Calculated properties

## UPtSn in P-62m
HSE06 results
remark: doubtful: it includes the strain energy of another functional's geometry
ΔE_f: -1.00 eV per atom

## monoclinic KAlSe2 in C2/c, #15
PBEsol results
ΔE_f: -1.10 eV per atom

## Ge2Sb2Se5 in Cm
PET-MAD-S 1.6 (machine-learned potential) results
ΔE_f: -0.18 eV per atom

## tetragonal Zn2PCl in I-42d, #122
SevenNet-0 (machine-learned potential) results
ΔE_f: -0.52 eV per atom

## orthorhombic Co4InSn4Pb3 in Amm2, #38
SevenNet-l3i5 (machine-learned potential) results
ΔE_f: 0.03 eV per atom

## monoclinic TiPtSO3 in Cm, #8
SevenNet-0 (machine-learned potential) results
ΔE_f: -1.41 eV per atom

## monoclinic Ca2GaGeAs in P21/m, #11
r2SCAN+D3(BJ) results
remark: doubtful: it includes the strain energy of another functional's geometry
ΔE_f: -0.82 eV per atom

## Ti2VSi2Ge in Cmmm
r2SCAN results
ΔE_f: -0.42 eV per atom

## Nb2MoSe6 in C2/m, sheet, 1 layer
rVV10 results
ΔE_f: -0.58 eV per atom

## orthorhombic Y2Ir4RhB4 in Fmmm, #69
r2SCAN-L results
remark: doubtful: it includes the strain energy of another functional's geometry
ΔE_f: -0.73 eV per atom

## MgYZn in P-62m
vdW-DF-cx results
remark: doubtful: it includes the strain energy of another functional's geometry
ΔE_f: -0.28 eV per atom

## monoclinic Ag2CdSiS3Te in Cm, #8
HSE06 results
ΔE_f: -0.48 eV per atom